Calculated properties

compound & case & functional & remark & result \\
\hline
the reaction Al(CH3CH(CH2)CH3)F* → AlF* + CH3CH(CH2)CH3* on Al-terminated NiAl(100) & - & optB88-vdW//rev-vdW-DF2 & the same calculation in rev-vdW-DF2 missed its lab check; the saddle has no imaginary mode on a rigid slab; the barrier may be too low, as DFT didn't follow the whole path & activation barrier from the adsorbed reactant 0.42 eV \\
amorphous gallium-zinc oxide (5:1 Ga:Zn) & Ga atom (neighbours O at 1.81, 1.86, 1.94 and 2.18 Å; H at 1.68 Å; nearest metal Ga at 2.95 Å; 1.68 Å from the defect) at an O vacancy holding two H (charge +2; as one H on metal and a hydroxyl; the missing O was bonded to 3 Ga; nearest metals Ga at 1.9 Å, Ga at 2.0 Å, Ga at 2.1 Å, Zn at 3.0 Å and Ga at 3.1 Å) & DFT-r2SCAN & not checked against measurements; a learned potential made the glass; without the cell's charged background, about 0.2 eV higher per unit of positive charge; with the core hole its sign may differ & initial-state Ga 1s binding-energy shift (relative to its element's mean in the defect-free film) 0.46 eV; initial-state Ga 1s binding-energy shift (relative to the same atom without the defect) 0.70 eV \\
supported Re cluster of 4 atoms on α-SiO$_2$(101) (cristobalite) with 4.9 single SiOH/nm² & putative global minimum, unreacted with the surface & HSE06+D3(BJ)//r²SCAN+rVV10 & the same calculation in r2SCAN+rVV10 missed its lab check; may include a change of the surface itself; rests on an intact structure that is metastable against reacting with the surface & binding energy per atom against isolated adatoms (positive if bound) 2.59 eV; binding energy per atom against free atoms (positive if bound) 3.03 eV; energy to split into adsorbed clusters of 2 and 2 atoms 5.01 eV \\
bare GaP(110) surface & reaction Be (adatom) + Ga (top layer) → Be (top layer) + Ga (adatom) (an adatom's exchange into the top layer), A = 1.25 nm² per surface cell & r²SCAN+rVV10 & - & zero-point correction to the activation barrier 0.00 eV; zero-point correction to the reaction energy 0.03 eV \\